DFT results

YbCsCl3 (Pm-3m) / r2SCAN+rVV10 / mean Bader charge (Cs) 0.88 e / mean Bader charge (Yb) 1.59 e / mean Bader charge (Cl) -0.82 e
Ba3Cu2Ga2 (C2/m) / DFT-r2SCAN / formation energy -0.21 eV per atom
InMgLaTe3 (Cmcm) / r2SCAN+rVV10 shifted to the HSE06 gap / refractive index at long wavelengths 2.92 / electronic permittivity 8.51 / refractive index at 589 nm 3.47 / birefringence at long wavelengths 0.164 / birefringence at 589 nm 0.261 / onset of direct absorption at 1 per μm 2.27 eV
Fe11MgO18 (P1) / r2SCAN+U shifted to the HSE06 gap / refractive index at long wavelengths 2.82 / electronic permittivity 7.97 / refractive index at 589 nm 2.24 / birefringence at long wavelengths 0.455 / birefringence at 589 nm 0.268 / onset of direct absorption at 1 per μm 1.04 eV